Q: What does scalar-relativistic r2SCAN give for a single gas-phase pair of neutral Ar and Te atoms (lowest state identified, spin-unrestricted SCF)?
A: The expectation value of the total spin-squared operator S² at r = 1.2 Å is 0.00, the expectation value of the total spin-squared operator S² at r = 1.3 Å is 0.00, the expectation value of the total spin-squared operator S² at r = 1.4 Å is 0.00, the expectation value of the total spin-squared operator S² at r = 1.5 Å is 0.00, the expectation value of the total spin-squared operator S² at r = 1.6 Å is 0.00 and the expectation value of the total spin-squared operator S² at r = 1.8 Å is 0.00.

Task: estimate the scalar-relativistic r2SCAN result for a single gas-phase pair of neutral Cu and La atoms (lowest state identified, spin-unrestricted SCF).
Answer: expectation value of the total spin-squared operator S² at r = 1.3 Å 2.03, expectation value of the total spin-squared operator S² at r = 1.4 Å 2.02, expectation value of the total spin-squared operator S² at r = 1.5 Å 2.02, expectation value of the total spin-squared operator S² at r = 1.6 Å 2.02, expectation value of the total spin-squared operator S² at r = 1.8 Å 2.03 and expectation value of the total spin-squared operator S² at r = 2 Å 2.04